DFT results

At the r²SCAN level, ZrNb2Al2 (P4/mbm) shows a density of 6.073 g/cm³, a ⟨d_NN⟩ of 2.661 Å, a length of lattice vector a of 7.236 Å, a c of 3.457 Å and an average distance from the Nb site to its 6 nearest neighbors of 2.756 Å.

At the r²SCAN level, FrRb2Ag3P2 (R-3m) shows a volume of 30 Å³ per atom.

At the r2SCAN+D3(BJ)-ATM level, V5Ge (Cmmm) shows a volume of 13 Å³ per atom.

According to GGA-PBEsol, Ca6InGaO2 (Fm-3m) (at 1 GPa) has a volume of 21 Å³ per atom.

At the PBEsol+SOC level, LaYGa2 (Amm2) (remark: doubtful: it includes the strain energy of another functional's geometry) shows a formation enthalpy of -0.6 eV per atom.

At the GGA-PBEsol level, TiRuPtAl (F-43m) shows a volume of 14 Å³ per atom.

According to HSE, Fe7NiN2 (I4/mmm) has a formation enthalpy of -0.1 eV per atom.

According to GGA-PBEsol, Na2Ag3Br5 (C2/m) (remark: doubtful) has a hole effective mass m_h* harmonically averaged over directions of 0.762 mₑ.